DFT results

## Au<sub>6</sub>AgSn<sub>8</sub> [R-3], (10-11) face, 13.1-Å-thick slab
HISS results
remark: doubtful: it includes the strain energy of another functional's geometry
surface energy σ: 0.46 J/m²

## Hf<sub>5</sub>Ge<sub>3</sub> [P6<sub>3</sub>/mcm], W<sub>Ge</sub>, 1/12 substitution
r²SCAN+SOC results
DOS near E<sub>F</sub> (about ±0.4 eV): 0.539 states/eV per atom

## YAlGeO<sub>5</sub> [Pbam], Si<sub>Al</sub>, 1/4 substitution
DFT (r2SCAN) results
length of lattice vector a: 7.149 Å
cell length b: 8.411 Å
c: 5.622 Å
average distance from the dopant site to its 6 nearest neighbors: 1.802 Å
relative variation of the volume per atom: -0.201 %

## TaMo [C2/m], (100) surface, 7.9 Å film
hybrid DFT (HSE06) results
remark: doubtful: it includes the strain energy of another functional's geometry
surface energy σ: 3.21 J/m²

## Bi<sub>3</sub>SbSe<sub>3</sub>Te<sub>3</sub> [Cm], Pb<sub>Bi</sub> (site 2 of 3), 1/9 substitution
optPBE-vdW results
remark: doubtful: the moment doesn't fit the electron count, so bands are partly filled on this k-mesh
total spin magnetic moment of the cell: 0.533 μB
highest spin moment of any atom: 0.052 μB

## beta-HfMo<sub>2</sub>O<sub>8</sub> [C2/c], Ta<sub>Hf</sub>, 1/4 substitution
DFT (r2SCAN) results
remark: doubtful
substitutional energy: 2.70 eV

## Mg<sub>3</sub>Ga [R-3m], (10-11) face, 10.4-Å-thick slab
DFT (r2SCAN) results
remark: doubtful: the cells may differ in a second way, such as a distortion that only some of them made, so their differences needn't come from the stated change
work function φ: 3.74 eV

## γ′-TiCo<sub>3</sub>
DFT (PBEsol) results
net spin moment: 0.66 μB/atom

## MgCd<sub>3</sub>Hg<sub>3</sub>S<sub>7</sub> [Cm]
PET-OMat-S (machine-learned potential) results
bulk modulus B: 52 GPa

## In4NP2As [Pmm2], neutral H interstitial, 32-atom cell
hybrid DFT (HSE06) results
DOS near E<sub>F</sub> (about ±0.4 eV): 0.104 states/eV per atom

## Fe<sub>3</sub>Ga<sub>2</sub> [R-3m], (10-11) face, 6.7-Å-thick slab
DFT (r2SCAN) results
net spin moment: 1.58 μB/atom

## Rb<sub>4</sub>Cd<sub>2</sub>PbSn [Amm2]
DFT (PBEsol) results
density: 4.566 g/cm^3
average nearest-neighbor distance ⟨d<sub>NN</sub>⟩: 3.314 Å
length of lattice vector a: 6.621 Å
cell length b: 11.33 Å
c: 8.656 Å
average bond length from Cd to its 2 closest atoms: 2.795 Å

## InGa<sub>3</sub>N<sub>4</sub> [Pmm2], P<sub>N</sub> (next to 2 Ga and 2 In), 1/16 substitution
MACE-MPA-0 (machine-learned potential) results
substitutional energy: 1.45 eV

## Be<sub>2</sub>Hg<sub>8</sub>Se<sub>6</sub>TeS<sub>3</sub> [C2]
PET-OMAD-S (machine-learned potential) results
volume: 25.6 Å^3/atom

## Sr<sub>4</sub>Ca<sub>2</sub>SSe<sub>3</sub>Te<sub>2</sub> [C2/m]
SG4 results
mixing enthalpy with respect to C2/m Ca<sub>6</sub>SSe<sub>3</sub>Te<sub>2</sub> and C2/m Sr<sub>6</sub>SSe<sub>3</sub>Te<sub>2</sub>: 29.77 meV/atom

## Ti<sub>5</sub>CN<sub>4</sub> [I4/mmm], neutral Vac<sub>Ti</sub> (next to 4 C and 2 N), 50-site supercell, all Δμ = 0 relative to the elemental phases
hybrid DFT (HSE06) results
remark: doubtful: it includes the strain energy of another functional's geometry
formation energy E<sub>f</sub>: 5.80 eV